First-principles data

Mg2SiO4 (space group Fddd), (001) surface, 5.4 Å film by HSE06 => ionization potential (IP) 7.95 eV
ordered Cd₀.₈Hg₀.₂Se₀.₂Te₀.₈(010) surface (space group Cm, No. 8), 4.5 Å thick by PBEsol => ionization potential (IP) 5.34 eV
MnCa₂Br₆, neutral vacant Ca site in a sheet, periodic cell with 27 atoms by PBEsol => ionization potential (IP) 6.33 eV
AlInS₂Se (space group Cmc2₁, No. 36), 2D form, layer count 2 by rev-vdW-DF2 => ionization potential (IP) 6.66 eV